Simulation summary

| Crystal | Case | Method | Remark | Result |
|---|---|---|---|---|
| MoBr on Si-terminated tetragonal MoSi2(112) | - | rev-vdW-DF2 | - | net atoms-in-molecules (AIM) charge of the adsorbate -0.03 e; Δφ on adsorption at 1.24 nm² per adsorbate 0.33 eV; maximum harmonic vibrational wavenumber of the adsorbate 292 cm^-1 |
| TaF5 over a complete fcc-hollow H adlayer on Ru(0001) | coverage 0.99 × 10¹⁴ cm⁻², molecular state | r2SCAN+rVV10 | - | net QTAIM charge of the adsorbate -0.10 e; Δφ upon adsorption 0.07 eV |
| CHC(C)C(ads) on Ni(111) | - | rev-vdW-DF2 | - | net atoms-in-molecules (AIM) charge of the adsorbate -1.06 e; Δφ on adsorption at 0.85 nm² per adsorbate -0.05 eV; maximum harmonic vibrational wavenumber of the adsorbate 2982 cm^-1 |
| Co(cyclo[CCHCHCHCH]) adsorbed on Co/Si-terminated CoSi(100) precovered with 13.7 Si per nm² | 1.17 nm² cell | rev-vdW-DF2 | the surface itself rearranges | net atoms-in-molecules (AIM) charge of the adsorbate -0.95 e; work function shift upon adsorption -0.42 eV; maximum harmonic vibrational wavenumber of the adsorbate 3142 cm^-1 |
| PF3 adsorbed on Al-terminated RuAl(100) precovered with 7.4 Al per nm² | 1.07 nm² cell | rev-vdW-DF2 | - | net atoms-in-molecules (AIM) charge of the adsorbate -0.29 e; work function shift upon adsorption 0.02 eV; maximum harmonic vibrational wavenumber of the adsorbate 822 cm^-1 |
| TiBr4 on clean NiSi(010) (Pnma setting, b the shortest axis) | coverage 0.89 × 10¹⁴ cm⁻², molecular state | r2SCAN+rVV10 | the thin slab distorts; the surface is metastable, as it has a lower form; at best metastable, as a reacted form is lower in r2SCAN+rVV10 | net QTAIM charge of the adsorbate -0.79 e; Δφ upon adsorption 0.29 eV; absolute Hirshfeld spin moment of the adsorbate 0.80 μ_B |
| SiH2(NMe2)2 adsorbed on bare α-Al2O3(0001) | coverage 0.73 × 10¹⁴ cm⁻², molecular state | r2SCAN+rVV10 | partly dissociated, with a bond stretched by over 18%; a bond of the surface opens | net QTAIM charge of the adsorbate 0.01 e; vacuum energy level shift on adsorption -0.41 eV |
| atomic S adsorbed on Si(100)-(2×1), with one OH and one H on each dimer, and every OH on the same side of the row | coverage 0.85 per nm² | r2SCAN+rVV10 | a bond of the surface opens | net QTAIM charge of the adsorbate -1.38 e; vacuum energy level shift on adsorption 0.13 eV; absolute Hirshfeld spin moment of the adsorbate 0.00 μ_B |
| H2O adsorbed on Ge(100)-(2×1), with one H on each dimer atom | coverage 0.78 per nm², intact | r2SCAN+rVV10 | - | net QTAIM charge of the adsorbate -0.03 e; vacuum energy level shift on adsorption -0.08 eV |
| CH2CH2OH(ads) on Co(0001) | - | rev-vdW-DF2 | - | net atoms-in-molecules (AIM) charge of the adsorbate -0.33 e; Δφ on adsorption at 0.85 nm² per adsorbate -0.97 eV; maximum harmonic vibrational wavenumber of the adsorbate 3565 cm^-1 |
| Co(CO) adsorbed on the Si-terminated CoSi2(111) surface pre-covered by 8.1 O nm⁻² | surface cell area 1.12 nm² | rev-vdW-DF2 | the surface itself rearranges; the layer rearranges into a lower form than its reference; an adsorbed state may be short-lived; the layer has a lower arrangement that the search missed; the search may have missed a lower arrangement of the layer; may include a further rebuilding of the surface | net atoms-in-molecules (AIM) charge of the adsorbate -0.31 e; work function shift upon adsorption 0.06 eV; maximum harmonic vibrational wavenumber of the adsorbate 2021 cm^-1 |
| CFC(O)O adsorbed on Ir(111) | - | rev-vdW-DF2 | - | net atoms-in-molecules (AIM) charge of the adsorbate -0.75 e; Δφ on adsorption at 1.03 nm² per adsorbate 0.90 eV; maximum harmonic vibrational wavenumber of the adsorbate 1692 cm^-1 |